Calculated properties

[r²SCAN] Na6NHBr2 in Fm-3m: cell volume per atom = 21.4 Å³/atom
[GGA-PBEsol] tetragonal ZrZnIn2 in P4/mmm: electrical resistivity at 300 K = 8.4 uOhm cm
[r²SCAN] cubic LiFeAlSi in F-43m: frequency of the highest optical mode at q = 0 neglecting LO–TO splitting = 492 cm-1, lowest optical phonon frequency = 247 cm-1, root-mean-square vibrational frequency = 313 cm-1
[r²SCAN] hexagonal Pt2B in P63/mmc: energy width of the hyperbolic regime = 0.00 eV, redness (a*) = 1, LSPR quality factor −ε′/ε″ (λ = 633 nm) = 0.19